Simulation summary

With r²SCAN-D4//ωB97X-D3(BJ), we obtain for gaseous HfCp2H2 (name: bis(cyclopentadienyl)dihydridohafnium) (remark: not checked against measurements) a vertical ionisation energy (VIE) of 8.52 eV, an adiabatic ionization energy (AIE) including structural rearrangement of the cation of 6.79 eV, an adiabatic electron affinity of 0.36 eV and a vertical detachment energy (VDE) of the anion of 0.46 eV. With DFT (r2SCAN), we obtain for the 90° Shockley partial in BP (boron monophosphide) (F-43m) (Burgers vector 1/6⟨112⟩, line along ⟨110⟩, glide plane (111), core structure: glide set, with the single-period reconstruction, dipole array with cores 16 Å apart) (remark: the same calculation in HSE06 missed its lab check; the cell has little or no gap, so it may not be converged) a highest occupied level relative to the bulk VBM, over both cores (bulk band gap 1.42 eV) of 0.05 eV and a lowest empty electronic level of the two cores, referenced to the bulk Ev (Eg,bulk = 1.42 eV) of 0.10 eV. Calculations on an ordered monolayer of the carboxylic acid C7H6O2 (R-COOH → RCOO* + ½ H2, R = phenyl) on bare (110)-oriented tungsten surface (4.72 × 10¹⁴ molecules/cm², 2 per cell) with optB88-vdW on rev-vdW-DF2 geometries (remark: this kind of calculation missed its lab check; such changes were mostly too negative; noisy by about 0.05 eV) yield a Φ_coated − Φ_uncoated of -1.98 eV. Calculations on gaseous AsO2I (name: iododioxoarsenic) with B2GP-PLYP-D3(BJ)//ωB97X-D3(BJ) (remark: not checked against measurements; probably a little low, as the bonds to iodine come out too short) yield a vertical electron affinity (VEA) of 1.60 eV and a vertical detachment energy (VDE) of the anion of 3.70 eV. Calculations on Ti at the Σ3 (111) symmetric tilt boundary about [1-10] in bcc Mo (Mo-site substitution, solute areal density 1.45 nm⁻²) with LAK + Landauer transport (remark: the same calculation in r2SCAN missed its lab check on pure metals' clean boundaries; the solute hardly binds there; the solute's site lies off the boundary plane; may not be converged) yield a RA_doped − RA_clean of 0 fΩ m², a resistance-area product of 0.807 fΩ m², a mean electron reflection probability of 48.4 % and a G/A (Landauer) of 0.5996 ×10¹⁵ S/m². Calculations on the gas-phase dissociation RuCp(allyl)(CO) → RuCp(CO) + allyl with B2GP-PLYP-D3(BJ)//ωB97X-D3(BJ) (remark: not checked against measurements) yield a bond cleavage energy at 0 K of 3.96 eV. Calculations on an In atom (bonded to 5 O and 1 H; to 6 O without the defect; 2.24 Å from the defect) at an O vacancy holding one H (charge -1; as H on metal; the missing O was bonded to 4 In; nearest metals In at 1.7 Å, In at 2.2 Å, In at 2.3 Å, In at 2.6 Å and In at 3.7 Å) in a-InGaZnO (In:Ga:Zn = 5:1:6) with DFT (r2SCAN) (remark: such values missed their lab check, which had only other elements; a learned potential made the glass; it may ionize in a larger cell; metals trap two of the electrons, and in HSE06 such forms are almost never as stable as charge +1) yield a C_Q(¹¹⁵In) of -173 MHz and a quadrupole asymmetry parameter η of 0.85. Calculations on an excess Li atom in non-crystalline AlN (q = +1, cell-to-cell mean) with DD-PBE0 on r²SCAN geometries (remark: not checked against measurements; a learned potential made the glass) yield an Em for migration 10 Å away from the lowest-energy site of 1.95 eV.